monoclinic ZrNbNiP (P21/m, #11), (010) surface plane, slab thickness = 7.1 Å by TM (remark: doubtful: it includes the strain energy of another functional's geometry) => E_surf 2.66 J/m^2
LuNiIn2 (Cmcm) by r2SCAN => average volume per atom 19.8 Å3/atom
triclinic Ge2SbS3 (P-1, #2), substitutional Te impurity at the Sb site, site fraction 1/6 by r²SCAN+rVV10 => N(E) within ~0.4 eV of EF 0.173 states/eV per atom
monoclinic TaTe4 (C2/c, #15), substitutional Lu impurity at the Ta site, site fraction 1/6 by HSE06 (remark: doubtful: it includes the strain energy of another functional's geometry) => substitution energy E_sub -2.20 eV
B2 ZrCo (Pm-3m, #221), (110) surface plane, slab thickness = 11.1 Å by r2SCAN (remark: not the ground state) => magnetic moment per atom 0.32 μ_B/atom
Li4UO5 (I4/m), (110) surface, 14.2 Å film by TASK => CBM depth below vacuum 2.89 eV
monoclinic Sn6InGe23C6 (Cm, #8) by PBEsol => N(E) within ~0.4 eV of EF 0.147 states/eV per atom
LiNbO3-type ZnTiO3, substitutional Se impurity at the Ti site, site fraction 1/8 by HSE06 => computed largest spacing between adjacent energy levels near the Fermi level 3.990 eV, computed gap between the highest occupied and lowest unoccupied levels 3.990 eV [measured: undoped ZnTiO3 (R-3): band gap 3.06 eV]
orthorhombic Fr6Rb2Cu5Ag3 (Fmmm, #69) by r2SCAN => alloy formation enthalpy from the Pmmm parent compounds Fr3RbAg4 and Fr3RbCu4 1.409 meV atom⁻¹
InGaSb2 (C222), neutral Ga vacancy (site 1 of 2), 36-atom cell by PBEsol => N(E) within ~0.4 eV of EF 0.431 states/eV per atom
trigonal ordered HfSe1.5Te0.5 (P3m1, #156) by rVV10 => N(E) within ~0.4 eV of EF 0.191 states/eV per atom
A15 Mo3Sn (Pm-3n, #223), substitutional In impurity at the Sn site, site fraction 1/8 by HSE06 => substitution energy E_sub 0.41 eV